Calculations on cubic MnZrF6 (Fm-3m) (+1% biaxial strain in the (001) plane) with DFT-PBEsol yield a net magnetization of 0.6 μB/atom.
With MACE-MPA-0 (machine-learned potential), we obtain for Al4Nb (#166) a lowest zone-center optical phonon frequency (negative if imaginary) of 80.17 cm⁻¹.
With GFN1-xTB (tight binding), we obtain for Ag4NaBr5 (#139) (ε_biax = +1.6% in the (001) plane, all other strains zero) (remark: without LO-TO splitting) a highest-frequency Γ mode without LO–TO splitting of 165 cm⁻¹.
With PET-OMat-S (machine-learned potential), we obtain for Al3Rh2Nb (#123) (remark: without LO-TO splitting) a highest-frequency Γ mode without LO–TO splitting of 373 cm⁻¹.
With PBEsol+DMFT, we obtain for CoNiCu10 (C2/m) a calculated Eg of 0.0 eV.
Calculations on BaIr (R-3m) with DFT (r2SCAN) yield a (ρλ)_c of 111.6 10⁻¹⁶ Ω m².
With DFT-PBEsol, we obtain for Zn4HgCdTe6 (#156) a bulk modulus B of 46 GPa.
Calculations on Sc3InGa2N6 (P3m1) with TASK yield an electron band mass of 0.42 mₑ.
Calculations on BeHgMg2Se4 (R3m) (on the lattice of BeHgMg2S4) with GW (G₀W₀@r2SCAN) yield a calculated Eg of 2.3 eV.
With SCAN, we obtain for CsCl-type RhIn (Pm-3m) (+1.6% biaxial strain in the (110) plane, other dimensions held) a density of electronic states g(E) within roughly 0.2 eV on either side of the Fermi level of 0.585 states/eV per atom, an average vF of 4.078 10⁵ m/s, an E_strain of 6.770 meV/atom and a ⟨σ∥⟩ (tension positive) of 5.515 GPa.
Calculations on Ga3GdO6 (#12) with DFT (r2SCAN) (remark: doubtful: the cell and its end members may not have kept one structure) yield a mixing energy relative to Ga2O3 and Gd2O3 in the C2/m structure of 83.87 meV/atom.
With PBEsol+D3, we obtain for CdK2BrCl3 (#8) (remark: doubtful: it includes the strain energy of another functional's geometry) a mixing energy relative to K2CdBr4 and K2CdCl4 in the C2/m structure of 6.711 meV/atom.